Computed values

a-InGaZnO₄ at a low density of 5.53 g/cm³, O atom (bonded to 2 In and 1 Zn; 2.76 Å from the defect) at an O vacancy holding one H (charge -1; as H on metal; the missing O was bonded to 2 In and 1 Zn; nearest metals In at 2.0 Å, In at 2.1 Å, Zn at 2.7 Å, Zn at 3.5 Å and In at 3.6 Å) by HSE06 on r2SCAN geometries (remark: such values missed their lab check; a learned potential made the glass; it may ionize in a larger cell; metals trap two of the electrons, and in HSE06 such forms are almost never as stable as charge +1) → nuclear quadrupole coupling constant C_Q of ¹⁷O 4.78 MHz